Computed values

Compound	Case	Functional	Remark	Result
reaction Rh(cod)(Cp)* + O* → Rh(cod)* + cyclo[CH(O)CHCHCHCH]* on Rh(100)	cod: 1,5-cyclooctadiene	harmonic transition-state theory on r2SCAN+rVV10//rev-vdW-DF2	the same calculation in rev-vdW-DF2 missed its lab check on barriers; the path may rise further; the barrier may be too low, as DFT didn't follow the whole path; only an estimate, as no saddle converged	log10 of the forward rate coefficient in s⁻¹ per surface site at 200 °C, for unit coverages of the reactants 6.0; log10 of the forward rate coefficient in s⁻¹ per surface site at 300 °C, for unit coverages of the reactants 7.1; log10 of the forward rate coefficient in s⁻¹ per surface site at 400 °C, for unit coverages of the reactants 7.9; log₁₀(k_−1/s⁻¹), reverse step, per site with θ = 1 for each reacting adsorbate, T = 300 °C -7.0
Ru(dmbd)(CO)$_{3}$* → Ru(CO)$_{3}$* + dmbd* on Ru(0001) + 3.8 CO/nm²	1.59 nm² cell, dmbd: 2,3-dimethylbutadiene	harmonic transition-state theory on RPBE//rev-vdW-DF2	a ligand is bound by another atom than usual; an adsorbed state may be short-lived; the barrier may be far too high, as the top wasn't joined to the reactant; no saddle, as the path falls straight to the products; may be too fast, as any rise to the separated fragments isn't counted	log10(k$_{1}$/s⁻¹), forward step, T = 200 °C 5.3; log10(k$_{1}$/s⁻¹), forward step, T = 300 °C 6.8; log10(k$_{1}$/s⁻¹), forward step, T = 400 °C 7.8
SiF$_{2}$I* → SiFI* + F* on Si/Ti-terminated Ti$_{5}$Si$_{3}$(0001)	-	harmonic transition-state theory on RPBE//rev-vdW-DF2	the program warned about an electronic state; the barrier may be too low, as DFT didn't follow the whole path	log10(k$_{1}$/s⁻¹), forward step, T = 200 °C 8.0; log10(k$_{1}$/s⁻¹), forward step, T = 300 °C 8.8; log10(k$_{1}$/s⁻¹), forward step, T = 400 °C 9.5; log₁₀(k_−1/s⁻¹), reverse step, per site with θ = 1 for each reacting adsorbate, T = 300 °C 2.1
cyclo[CH(O)CHCH$_{2}$CH$_{2}$CHCH]_ad + O_ad → cyclo[CH(O)CHCHCH$_{2}$CHCH]_ad + OH_ad on the (100) surface of Ir	-	harmonic transition-state theory on RPBE//rev-vdW-DF2	-	log10 of the forward rate coefficient in s⁻¹ per surface site at 200 °C, for unit coverages of the reactants 2.2; log10 of the forward rate coefficient in s⁻¹ per surface site at 300 °C, for unit coverages of the reactants 4.0; log10 of the forward rate coefficient in s⁻¹ per surface site at 400 °C, for unit coverages of the reactants 5.3; log₁₀(k_−1/s⁻¹), reverse step, per site with θ = 1 for each reacting adsorbate, T = 300 °C 0.0
surface reaction CoCl$_{2}$* → CoCl* + Cl* on silicon-terminated CoSi$_{2}$(111) precovered with 5.4 CH$_{3}$/nm²	1.12 nm² cell	harmonic transition-state theory on optB88-vdW//rev-vdW-DF2	the same calculation in rev-vdW-DF2 missed its lab check on clean surfaces' barriers; the surface itself rearranges; the layer rearranges into a lower form than its reference; the saddle has no imaginary mode on a rigid slab	log10(k$_{1}$/s⁻¹), forward step, T = 200 °C 7.4; log10(k$_{1}$/s⁻¹), forward step, T = 300 °C 8.3; log10(k$_{1}$/s⁻¹), forward step, T = 400 °C 8.9; log₁₀(k_−1/s⁻¹), reverse step, per site with θ = 1 for each reacting adsorbate, T = 300 °C 4.2
the reaction BH3* → BH2* + H* on Mo(321) precovered with 7.2 Br per nm²	1.11 nm² cell	harmonic transition-state theory on optB88-vdW//rev-vdW-DF2	the same calculation in rev-vdW-DF2 missed its lab check on clean surfaces' barriers	log10(k$_{1}$/s⁻¹), forward step, T = 200 °C 12.9; log10(k$_{1}$/s⁻¹), forward step, T = 300 °C 12.9; log10(k$_{1}$/s⁻¹), forward step, T = 400 °C 13.0; log₁₀(k_−1/s⁻¹), reverse step, per site with θ = 1 for each reacting adsorbate, T = 300 °C 8.2
Co(CO)$_{3}$(NO)* ⟶ Co(CO)$_{3}$* + NO* on Al/Co-terminated CoAl(110) with an H areal density of 4.4 atoms per nm²	0.91 nm² cell	harmonic transition-state theory on optB88-vdW//rev-vdW-DF2	the same calculation in rev-vdW-DF2 missed its lab check on clean surfaces' barriers; the program warned about an electronic state; may be too fast, as any rise to the separated fragments isn't counted	log10(k$_{1}$/s⁻¹), forward step, T = 200 °C 4.8; log10(k$_{1}$/s⁻¹), forward step, T = 300 °C 6.3; log10(k$_{1}$/s⁻¹), forward step, T = 400 °C 7.4; log10 of the reactive uptake coefficient at 300 °C, excluding site blocking by the layer 0.0
Ti(CH$_{3}$)Cl$_{3}$(ads) → Ti(CH$_{2}$)Cl$_{3}$(ads) + H(ads) on Si-terminated C54-TiSi$_{2}$(111), H-precovered at 17.6 nm⁻²	1.36 nm² cell	harmonic transition-state theory on optB88-vdW//rev-vdW-DF2	the same calculation in rev-vdW-DF2 missed its lab check on clean surfaces' barriers; the surface itself rearranges; the layer rearranges into a higher form than its reference, and a lower one may exist; it may split as it lands; the layer has a lower arrangement that the search missed; the search may have missed a lower arrangement of the layer; may include a further rebuilding of the surface; may be too fast, as any rise to the separated fragments isn't counted	log10(k$_{1}$/s⁻¹), forward step, T = 200 °C -2.2; log10(k$_{1}$/s⁻¹), forward step, T = 300 °C 0.5; log10(k$_{1}$/s⁻¹), forward step, T = 400 °C 2.3
the reaction Mo(C6H6)2* → Mo(C6H6)* + C6H6* on Si-terminated tetragonal MoSi2(112) precovered with 3.6 N(CH3)2 per nm²	1.65 nm² cell	harmonic transition-state theory on RPBE//rev-vdW-DF2	the barrier may be too high, as the path starts above the reactants' lowest state; only an estimate, as no saddle converged; may be too fast, as any rise to the separated fragments isn't counted; the reactant is unbound in this method, so this means little	log10(k$_{1}$/s⁻¹), forward step, T = 200 °C -29.0; log10(k$_{1}$/s⁻¹), forward step, T = 300 °C -21.7; log10(k$_{1}$/s⁻¹), forward step, T = 400 °C -16.6
splitting of chemisorbed CHNH into adsorbed CNH and a hydrogen adatom on Al-terminated NiAl(100)	-	harmonic transition-state theory on rev-vdW-DF2	this method missed its lab check on barriers	log10(k$_{1}$/s⁻¹), forward step, T = 200 °C -3.7; log10(k$_{1}$/s⁻¹), forward step, T = 300 °C -0.7; log10(k$_{1}$/s⁻¹), forward step, T = 400 °C 1.4; log₁₀(k_−1/s⁻¹), reverse step, per site with θ = 1 for each reacting adsorbate, T = 300 °C 2.5
the reaction PH3* → PH2* + H* on Al/Cu-terminated θ-CuAl2(101)	-	harmonic transition-state theory on r2SCAN+rVV10//rev-vdW-DF2	the same calculation in rev-vdW-DF2 missed its lab check on barriers	log10(k$_{1}$/s⁻¹), forward step, T = 200 °C 7.3; log10(k$_{1}$/s⁻¹), forward step, T = 300 °C 8.3; log10(k$_{1}$/s⁻¹), forward step, T = 400 °C 9.0; log₁₀(k_−1/s⁻¹), reverse step, per site with θ = 1 for each reacting adsorbate, T = 300 °C 2.9; reactive sticking coefficient at 300 °C (log10) -1.0
Hf(NH$_{3}$)I$_{3}$* → Hf(NH$_{3}$)I$_{2}$* + I* on Hf/N-terminated HfN(100)	-	harmonic transition-state theory on RPBE//rev-vdW-DF2	-	log10(k$_{1}$/s⁻¹), forward step, T = 200 °C 10.6; log10(k$_{1}$/s⁻¹), forward step, T = 300 °C 10.9; log10(k$_{1}$/s⁻¹), forward step, T = 400 °C 11.1; log₁₀(k_−1/s⁻¹), reverse step, per site with θ = 1 for each reacting adsorbate, T = 300 °C 8.9
formation of CH$_{3}$* and SiH$_{3}$* from SiH$_{3}$CH$_{3}$* on the Ni/Si-terminated (111) facet of NiSi already carrying 2.6 Si adatoms per nm²	1.16 nm² cell	harmonic transition-state theory on RPBE//rev-vdW-DF2	the reactant is unbound in this method, so this means little	log10(k$_{1}$/s⁻¹), forward step, T = 200 °C -9.0; log10(k$_{1}$/s⁻¹), forward step, T = 300 °C -5.7; log10(k$_{1}$/s⁻¹), forward step, T = 400 °C -3.4
reaction NiCp(NO)* → Ni(Cp)* + NO* on Ni-terminated δ-Ni2Si(100) (axes b < a < c) precovered with 3.8 Cl per nm²	1.05 nm² cell	harmonic transition-state theory on r2SCAN+rVV10//rev-vdW-DF2	the same calculation in rev-vdW-DF2 missed its lab check on clean surfaces' barriers; the layer rearranges into a higher form than its reference, and a lower one may exist; an adsorbate's ring lies on the surface, and has nearly left its metal; may be too fast, as any rise to the separated fragments isn't counted	log10(k$_{1}$/s⁻¹), forward step, T = 200 °C 7.0; log10(k$_{1}$/s⁻¹), forward step, T = 300 °C 8.2; log10(k$_{1}$/s⁻¹), forward step, T = 400 °C 9.0
reaction Al(C2H5)(EtCp)* → Al(C2H5)* + (EtCp)* on Al-terminated Ni2Al3(10-11)	-	harmonic transition-state theory on rev-vdW-DF2	this method missed its lab check on barriers; an adsorbate's ring lies on the surface, and has nearly left its metal; the saddle has no imaginary mode on a rigid slab; the barrier may be too low, as DFT didn't follow the whole path	log10(k$_{1}$/s⁻¹), forward step, T = 200 °C 12.4; log10(k$_{1}$/s⁻¹), forward step, T = 300 °C 12.4; log10(k$_{1}$/s⁻¹), forward step, T = 400 °C 12.4
the reaction Sc(Me-amd)Cp2* → Sc(Me-amd)(Cp)* + (Cp)* on Sc/Si-terminated ScSi(010) (axes c < a < b)	Me-amd: N,N'-dimethylacetamidinate	harmonic transition-state theory on RPBE//rev-vdW-DF2	an adsorbate's ring lies on the surface, and has nearly left its metal	log10(k$_{1}$/s⁻¹), forward step, T = 200 °C 13.0; log10(k$_{1}$/s⁻¹), forward step, T = 300 °C 13.1; log10(k$_{1}$/s⁻¹), forward step, T = 400 °C 13.1